1. the gas-phase ion-pair formation e⁻ + 4-FC6H4NH2 → C6H4F⁺ (SMILES Fc1cc[c]cc1) + NH2⁻ + e⁻, parent molecule: 4-fluoroaniline: CCSD(T)//ωB97X-D3(BJ) (remark: not checked against measurements) thermodynamic threshold (T = 0 K) 12.27 eV
2. gas-phase dissociative electron attachment e⁻ + GeMeI3 → GeI3⁻ + CH3: ωB97M-V//ωB97X-D3(BJ) (remark: not checked against measurements) thermodynamic threshold (T = 0 K) -0.83 eV
3. clean Si(001)-(2×1), reaction GeH4(g) → GeH3* + H* (dissociative adsorption) at facing atoms of two dimer rows (bare Si and bare Si), 2.36 nm² simulation cell: HSE06-D3(BJ)//r²SCAN+rVV10 (remark: r2SCAN+rVV10 missed its lab check on barriers; a state with two lone dangling bonds may have a lower, spin-polarized form) ΔE‡ (from the adsorbed state) 0.01 eV, E_TS − E(separated reactants) -0.60 eV, reverse barrier height E_b,rev 1.56 eV, energetic span of the reaction path (largest rise from any state to a later one) 0.01 eV
4. the gas-phase reaction W(NtBu)2(NEtMe)2 → W(NtBu)2(NEtMe) + NEtMe: r²SCAN-D4//PBE0-D3(BJ) (remark: not checked against measurements) DH_298 (bond dissociation enthalpy) 333.7 kJ/mol
5. gaseous GaCl2(dmae)⁻, doublet, rearranged, anion of: dichloro(2-dimethylaminoethoxo)gallium: ωB97X-D3(BJ) zero-point vibrational energy 3.988 eV
6. t-HfO₂ (112) slab in vacuum (P42/nmc, 8 cation layers), hkl in the 3.6 × 3.6 × 5.2 Å cell setting, 3 HCl/36 Å² adsorbed on each face: r²SCAN on r²SCAN+rVV10 geometries (remark: not checked against measurements; it may have no barrier to the lower form; only metastable) γ_surf (mean of both faces, relative to the crystal and free HCl at 0 K) -0.16 J m-2, energy with respect to the bulk monoclinic (P21/c) phase and isolated HCl at 0 K 101.4 meV per cation, ΔE_ads per HCl vs. the bare slab (exothermic if negative) -1.511 eV
7. gas-phase dissociative ionization e⁻ + Htriaz → (CH3)2CHNNNH + iPr⁺ + 2 e⁻, parent molecule: 1,3-diisopropyltriazene: B2GP-PLYP-D3(BJ)//ωB97X-D3(BJ) (remark: this method's mean absolute error is over its lab check's limit) thermodynamic threshold (T = 0 K) 10.63 eV
8. aqueous equilibrium [TeO(OH)5]⁻ + C6H6O2 ⇌ [TeO(C6H4O2)(OH)3]⁻ + 2 H2O, ligand, in any protonation state: catecholate: r²SCAN-D4/SMD//B3LYP-D4 with 12 explicit outer waters (remark: not checked against measurements, and ωB97M-V/SMD's mean absolute error on binding constants is 1.8 log units) common logarithm of the reaction equilibrium constant at 25 °C 4.0
9. amorphous InGaZnO4, Zn atom (bonded to 4 O; to 5 O without the defect; 2.38 Å from the defect) at an O vacancy (charge +2; the missing O was bonded to 2 In, 1 Ga and 1 Zn; nearest metals Ga at 2.2 Å, Zn at 2.4 Å, In at 2.4 Å, In at 3.0 Å and Zn at 3.4 Å): LAK on r²SCAN geometries (remark: such values missed their lab check; a learned potential made the glass) ⁶⁷Zn NMR quadrupolar coupling parameter C_Q -20.2 MHz
10. Pt single atom + V_Se(top) + V_Se(bottom), nearest pair, in free-standing 1T-HfSe₂ monolayer: RPBE on r²SCAN+rVV10 geometries (remark: the same calculation in r2SCAN+rVV10 missed its lab check; the empty opening is metastable) E_bind at the most favourable binding site, free-atom reference, positive when bound 6.48 eV, energy change from an adatom on the pristine sheet to the most stable site -2.79 eV
11. B-Lu co-doped wurtzite AlN with 4.17% B and 4.17% Lu on the cation sites, σ = 0, single SQS configuration, Al₄₄B₂Lu₂N₄₈: LDA (remark: not checked against measurements) unit-cell parameter a 3.090 Å, lattice parameter c 4.937 Å
12. the gas-phase dissociative ionization e⁻ + iPrNH2 → iPr⁺ + NH2 + 2 e⁻, parent molecule: isopropylamine: CCSD(T)//ωB97X-D3(BJ) thermodynamic threshold (T = 0 K) 11.02 eV
13. bare Ru(0001), reaction C2H5S* → C2H5* + S* at a full inhibitor layer of ethanethiol (bound by EtSH → C2H5S* + ½ H2; 6.3 per nm²), 1.57 nm² cell: transition-state theory on optB88-vdW//r²SCAN+rVV10 (remark: r2SCAN+rVV10 missed its lab check on layers' densities and losses; its electronic state is in doubt; the loss may only thin the layer; the product can fall back, so it assumes a further step that takes 1 s; the products may lie far above their lowest places) log10(r_net / s⁻¹) per site at 150 °C, competing reactions neglected -0.3, log10(r_net / s⁻¹) per site at 250 °C, competing reactions neglected -0.2, log10(r_net / s⁻¹) per site at 350 °C, competing reactions neglected -0.2, log10(r_net / s⁻¹) per site at 450 °C, competing reactions neglected -0.1
14. clean W(110), reaction Mo(NtBu)2(NMe2)2 → Mo(NtBu)(NMe2)2* + NtBu* (Mo(NtBu)2(NMe2)2 = bis(tert-butylimido)bis(dimethylamido)molybdenum) at a full inhibitor layer of ethanol (bound by EtOH → C2H5O* + ½ H2; 6.7 per nm²), less one molecule per cell,, 1.48 nm² supercell, gas pressure 10 Pa: transition-state theory on rev-vdW-DF2//r²SCAN+rVV10 (remark: not checked against measurements; from a constrained structure, not a true saddle; its electronic state is in doubt; the final products' energy is unknown; the reference layer relaxed to a lower form; with estimated vibrations) log10(r_net / s⁻¹) per site at 150 °C, competing reactions neglected -71.3, log10(r_net / s⁻¹) per site at 250 °C, competing reactions neglected -58.9, log10(r_net / s⁻¹) per site at 350 °C, competing reactions neglected -50.5
15. clean Mo(110), tetrakis(tert-butoxo)hafnium adsorbed, 1.54 nm² periodic slab model: transition-state theory on optB88-vdW//r²SCAN+rVV10 (remark: not checked against measurements) activation energy for molecular desorption from the Arrhenius equation at 250 °C 2.89 eV, decadic logarithm of the molecular desorption rate constant in s⁻¹ at 150 °C -10.6, decadic logarithm of the molecular desorption rate constant in s⁻¹ at 250 °C -3.9, decadic logarithm of the molecular desorption rate constant in s⁻¹ at 350 °C 0.5, decadic logarithm of the molecular desorption rate constant in s⁻¹ at 450 °C 3.7
16. isolated neutral Cr–Ta atom pair, ΔE = E_pair − ΣE_atom, lowest electronic state identified: scalar-relativistic CCSD(T) (remark: not checked against measurements; lacks spin-orbit coupling, which matters here) pair interaction energy at an interatomic distance of 1 Å 118.7 eV, pair interaction energy at an interatomic distance of 1.1 Å 68.52 eV, pair interaction energy at an interatomic distance of 1.2 Å 38.61 eV, pair interaction energy at an interatomic distance of 1.3 Å 20.65 eV
17. interstitial F in amorphous In-Ga-Zn oxide (In:Ga:Zn = 3:2:1), at a site where it rests at charge -1 as a fluoride ion, with F bonded to Zn at 2.07 Å, Ga at 2.16 Å, In at 2.33 Å, Fermi level at the conduction band minimum, against ½F2: HISS (remark: a learned potential made the glass; not checked against measurements; one site in one model) charged-state formation energy (q = -1) -3.62 eV
18. gas-phase dissociation Ga(MeCp)Me2⁻ → GaMe2 + MeCp⁻: ωB97M-V//ωB97X-D3(BJ) (remark: not checked against measurements) energy change on dissociation at 0 K 1.36 eV
19. a-TiO₂ (4.1 OH/nm²), reaction [C4H11O3P]* + Ru(tmm)(CO)3 → [C4H11O3P]Ru(tmm)(CO)2* + CO (Ru(tmm)(CO)3 = tricarbonyl(trimethylenemethane)ruthenium) at a full inhibitor layer of butylphosphonic acid (bound by BuPO3H2 + OH* → PC4H10O3* + H2O; 3.4 per nm²), 1.46 nm² supercell, gas pressure 10 Pa: transition-state theory on ωB97M-V//r²SCAN+rVV10 (remark: not checked against measurements; an unconfirmed saddle; one patch of a glass that a learned potential made; with estimated vibrations) Arrhenius E_a of the reaction from the adsorbed state at 250 °C 1.61 eV, log10 of the forward rate constant from the adsorbed state (s⁻¹) at 250 °C -2.7, log10 of the rate constant of the reverse reaction in s⁻¹ at 250 °C 8.4, log10 of the reaction probability per surface collision at 250 °C -13.7
20. Zn-Ti co-doped wurtzite GaN with 12.5% Zn and 12.5% Ti on the cation sites, stress-free, one Ga₃₆Zn₆Ti₆N₄₈ SQS, homogeneous ferroelectric reversal along the path through the layered-hexagonal nonpolar reference: r²SCAN+rVV10 cell volume per cation at the saddle point 22.33 Å3, ratio of lattice constants c/a at the transition state 1.395, calculated VBM–CBM gap (at the transition state) 1.37 eV
21. CH₃CHCH₂(ads) → CH₂CHCH₂(ads) + H(ads) on the Ir(111) surface: harmonic transition-state theory on RPBE//rev-vdW-DF2 log10 of the forward rate coefficient in s⁻¹ at 200 °C 6.5, log10 of the forward rate coefficient in s⁻¹ at 300 °C 7.6, log10 of the forward rate coefficient in s⁻¹ at 400 °C 8.4, lg(k_rev/s⁻¹) at 300 °C, site-normalised, unit coverages 5.1, reactive sticking coefficient at 300 °C (log10) -7.3
22. zinc-blende GeSi (F-43m, No. 216), H interstitial, ordered cell, defect charge +1, defect density 1e20 cm⁻³, scattering by free carriers not included: r²SCAN + T-matrix and Boltzmann transport (remark: this method missed its lab check on dopants that give free carriers; the real, disordered material conducts heat much less well; rough, as an atom is too loosely held to be harmonic) lattice thermal conductivity κ_L at 200 K 128 W m-1 K-1, lattice thermal conductivity κ_L at 400 K 68.2 W m-1 K-1, lattice thermal conductivity κ_L at 600 K 47.3 W m-1 K-1
23. *BBB → *B2 + *B on t-WSi₂(112) (tetragonal phase, Si-terminated): r²SCAN+rVV10//rev-vdW-DF2 (remark: the same calculation in rev-vdW-DF2 missed its lab check; the surface itself rearranges; a lower path, on which other bonds change too, may exist; only an estimate, as no saddle converged) activation barrier relative to the adsorbed reactant 1.19 eV
24. ScNi2In (Fm-3m), averaged over orientations, single crystal with fully diffuse surfaces: RPBE + a Boltzmann size-effect model (remark: not checked against measurements; its bulk resistivity comes from a calculation that missed its lab check) ρ(295 K) of a square wire, w = h = 5 nm 34.8 μΩ-cm, ρ(295 K) of a square wire, w = h = 10 nm 24.6 μΩ-cm, ρ(295 K) of a square wire, w = h = 20 nm 19.6 μΩ-cm, ρ(295 K) of a square wire, w = h = 50 nm 16.8 μΩ-cm
25. interstitial O in amorphous Ga-Zn oxide (Ga:Zn = 1:1), at a site where it rests at charge 0 as a peroxide ion, with O bonded to Zn at 2.02 Å, Ga at 2.04 Å, Zn at 2.25 Å, and O bonded to Zn at 1.99 Å, Zn at 2.02 Å, Fermi level at the conduction band minimum, against ½O2: r²SCAN (remark: a learned potential made the glass; not checked against measurements, and a related check on crystals missed; a single hole may be bound too weakly; one site in one model) charged-state formation energy (q = -1) -0.31 eV
26. bixbyite indium oxide, Al interstitial, q = +3, no scattering by free electrons or holes: HSE06 (partly with r²SCAN force constants) + T-matrix and Boltzmann transport (remark: the same calculation in r2SCAN missed its lab check on dopants that give free carriers; the defect's scattering is probably a little low) critical defect concentration for a 10% drop in κ_L at room temperature 1.5e+19 cm⁻³, critical defect concentration for a 50% drop in κ_L at room temperature 2.8e+20 cm⁻³
27. gas-phase ion-pair formation e⁻ + InMe2(iPr) → InMe2⁻ + iPr⁺ + e⁻: r²SCAN-D4//ωB97X-D3(BJ) (remark: not checked against measurements) thermodynamic threshold (T = 0 K) 8.21 eV
28. *CH₃C(N)NH₂ → *CH₃C(N)NH + *H on the Al/Co-terminated CoAl(110) facet: RPBE//rev-vdW-DF2 activation barrier relative to the adsorbed reactant 1.04 eV
29. the gas-phase dissociative electron attachment e⁻ + GaH2I → GaHI + H⁻: PBE0-D3(BJ)//ωB97X-D3(BJ) (remark: not checked against measurements) thermodynamic threshold (T = 0 K) 2.52 eV
30. reaction cyclo[CCHCHCHCHCH]* → cyclo[CCCHCHCHCH]* + H* on Mo/Si-terminated tetragonal MoSi2(110): RPBE//rev-vdW-DF2 (remark: not checked against measurements) Δ_rE for separately adsorbed species -0.47 eV
31. splitting of chemisorbed BBB into adsorbed B2 and a boron adatom on Al-terminated RuAl(100): rev-vdW-DF2 (remark: not checked against measurements) Δ_rE for separately adsorbed species 1.85 eV
32. polar orthorhombic (Pca21) ZrO₂ with Ga on 6.25% of the cation sites and Nb on 6.25% of the cation sites, no applied stress, one quasirandom Zr₂₈Ga₂Nb₂O₆₄ supercell, single-domain homogeneous reversal, Pbcm-mediated, O crossing from one side of the cation planes to the other: r²SCAN+rVV10 mean displacement of the anion sublattice relative to the cation sublattice 0.754 Å, path-averaged Z* per anion -2.02 e